DFT results

orthorhombic RhGaS (space group Pmn2$_{1}$, #31) by DFT (r2SCAN) → formation energy -0.6 eV/atom
cubic AuCu$_{4}$In (space group F$\bar{4}$3m, #216) by DFT (r2SCAN) → formation energy 0.0 eV/atom